DFT results

- substrate-free HfO2 film with a thickness of 6 cation layers, cut parallel to the (001) plane of the polar Pca21 crystal, polar axis c, 1×2 cell, with 2 × (OH⁻ added on the positive face and H⁺ added on the negative face), doped with 1 Si for Hf per 52 Å² cell, dopants in the middle layers: one-shot HSE06 on r2SCAN+rVV10 orbitals and geometries (remark: not checked against measurements) solution energy (taking up α-cristobalite and giving off monoclinic HfO2) 1.594 eV per Si
- substrate-free Hf0.5Zr0.5O2 film with a thickness of 6 cation layers, cut parallel to the (001) plane of the polar Pca21 crystal, polar axis c, Hf and Zr in alternate planes, 1×2 cell, with 2 × (OH⁻ added on the positive face and H⁺ added on the negative face), doped with 1 Si for Hf per 53 Å² cell, dopants in the middle layers: PBEsol on r2SCAN+rVV10 geometries (remark: not checked against measurements; the doped film is only metastable) solution energy (taking up α-cristobalite and giving off monoclinic HfO2) 1.233 eV per Si
- substrate-free ZrO2 film with a thickness of 6 cation layers, cut parallel to the (001) plane of the polar Pca21 crystal, 1×2 slab, polar direction c, coverage of 2 OH⁻ (positive face) and 2 H⁺ (negative face) per 53 Å² cell, 1 substitutional Si per cell on the Zr sublattice in the positive face's first cation plane: PBEsol on r2SCAN+rVV10 geometries (remark: not checked against measurements) solution energy (taking up α-cristobalite and giving off monoclinic ZrO2) 0.104 eV per Si